First-principles data

r²SCAN predicts that Fe6GaSi (P4/mmm) has a dNN(Fe–Fe) of 2.53 Å, a dNN(Fe–Si) of 2.53 Å and a dNN(Fe–Ga) of 2.55 Å.
r²SCAN gives ordered Ti2Ta0.5Nb0.5 (P-1) a dNN(Ti–Nb) of 2.67 Å, a dNN(Ti–Ti) of 2.72 Å, a dNN(Ta–Nb) of 2.74 Å and a dNN(Ti–Ta) of 2.79 Å.
r2SCAN+rVV10 gives C2H5N4O3PZn (C2/c) a dNN(N–H) of 1.01 Å, a dNN(C–N) of 1.17 Å, a dNN(P–H) of 1.40 Å, a dNN(P–O) of 1.52 Å and a dNN(Zn–O) of 1.92 Å.
r²SCAN predicts that BaSr2Au4 (I-42d) has a dNN(Sr–Au) of 3.14 Å and a dNN(Ba–Au) of 3.38 Å.
r2SCAN+U gives Na2CeCrF8 (P-1) a dNN(Cr–F) of 1.90 Å, a dNN(Ce–F) of 2.20 Å and a dNN(Na–F) of 2.28 Å.
r²SCAN predicts that TiTa2Ir9 (P4/mmm) has a dNN(Ta–Ir) of 2.73 Å, a dNN(Ir–Ir) of 2.74 Å and a dNN(Ti–Ir) of 2.74 Å.
r²SCAN gives Y3Ni2Al9 (Immm) a dNN(Ni–Al) of 2.44 Å, a dNN(Al–Al) of 2.59 Å, a dNN(Y–Al) of 3.09 Å and a dNN(Y–Ni) of 3.09 Å.
r²SCAN predicts that Sc3Rh4Cu (R-3m) has a dNN(Sc–Rh) of 2.60 Å and a dNN(Rh–Cu) of 2.70 Å.
r²SCAN gives Sc4Ni2PtCu (R-3m) a dNN(Sc–Cu) of 2.75 Å, a dNN(Sc–Ni) of 2.76 Å and a dNN(Sc–Pt) of 2.78 Å.
r²SCAN predicts that Fe7Sn8 (P2/m) has a dNN(Fe–Sn) of 2.61 Å.
r2SCAN+rVV10 predicts that Ba2CaSn2Sb4 (C2/m) has a dNN(Sn–Sb) of 2.93 Å, a dNN(Ca–Sb) of 3.24 Å and a dNN(Ba–Sb) of 3.52 Å.
r²SCAN predicts that BaCuAl3 (I4mm) has a dNN(Cu–Al) of 2.57 Å, a dNN(Al–Al) of 2.74 Å and a dNN(Ba–Al) of 3.36 Å.
r²SCAN gives Sc2MnB6 (Pbam) a dNN(B–B) of 1.70 Å, a dNN(Mn–B) of 2.21 Å and a dNN(Sc–B) of 2.43 Å.
r2SCAN+U gives Ag2CuO2 (Immm) a dNN(Cu–O) of 1.97 Å and a dNN(Ag–O) of 2.22 Å.
r²SCAN gives Ag3Au5 (P-1) a dNN(Ag–Au) of 2.87 Å and a dNN(Au–Au) of 2.87 Å.
r²SCAN predicts that SrYPt4 (F-43m) has a dNN(Pt–Pt) of 2.73 Å, a dNN(Sr–Pt) of 3.20 Å and a dNN(Y–Pt) of 3.20 Å.
r2SCAN+rVV10 gives La3AuGeSe7 (P63) a dNN(Ge–Se) of 2.33 Å, a dNN(Au–Se) of 2.54 Å and a dNN(La–Se) of 3.04 Å.
r²SCAN gives K4BaH6 (Cmcm) a dNN(K–H) of 2.60 Å and a dNN(Ba–H) of 2.61 Å.
r2SCAN+U predicts that GdY3Fe4O12 (Pm) has a dNN(Fe–O) of 2.00 Å, a dNN(Y–O) of 2.23 Å and a dNN(Gd–O) of 2.27 Å.
r²SCAN predicts that La2Pt4In3 (Cmce) has a dNN(Pt–In) of 2.70 Å and a dNN(La–Pt) of 3.01 Å.
r²SCAN predicts that CuAgAu (P21/m) has a dNN(Cu–Cu) of 2.45 Å, a dNN(Cu–Ag) of 2.63 Å and a dNN(Cu–Au) of 2.71 Å.
r2SCAN+rVV10 predicts that Fr2PdBr6 (Fm-3m) has a dNN(Pd–Br) of 2.49 Å and a dNN(Fr–Br) of 3.79 Å.
r²SCAN gives LiCuNpO4 (Imma) a dNN(Cu–O) of 1.85 Å, a dNN(Np–O) of 1.85 Å and a dNN(Li–O) of 1.99 Å.
r²SCAN gives BaCuZn (C2/m) a dNN(Cu–Zn) of 2.52 Å and a dNN(Ba–Cu) of 3.23 Å.
r²SCAN gives AgPtGaO4 (Imma) a dNN(Ga–O) of 1.99 Å, a dNN(Pt–O) of 2.04 Å and a dNN(Ag–O) of 2.20 Å.
r2SCAN+U gives LiMn(SO4)F (P-1) a dNN(S–O) of 1.47 Å, a dNN(Li–F) of 1.83 Å and a dNN(Mn–F) of 2.07 Å.
r2SCAN+rVV10 predicts that Rb3TeF (Pm-3m) has a dNN(Rb–F) of 2.73 Å and a dNN(Rb–Te) of 3.87 Å.
r2SCAN+rVV10 predicts that SnF2 (C2/m) has a dNN(Sn–F) of 2.09 Å.
r²SCAN predicts that SrZnIn6 (P4/mmm) has a dNN(In–In) of 2.76 Å, a dNN(Zn–In) of 2.89 Å and a dNN(Sr–In) of 3.78 Å.
r2SCAN+U gives ZnNiMnO(PO4)2 (Pnma) a dNN(P–O) of 1.51 Å, a dNN(Mn–O) of 1.73 Å, a dNN(Ni–O) of 1.95 Å and a dNN(Zn–O) of 1.98 Å.
r²SCAN gives Er5Si4 (Pnma) a dNN(Si–Si) of 2.47 Å and a dNN(Er–Si) of 2.82 Å.
r²SCAN predicts that Mg2In3Ga2 (P-1) has a dNN(Ga–Ga) of 2.54 Å, a dNN(In–Ga) of 2.81 Å and a dNN(Mg–Ga) of 2.86 Å.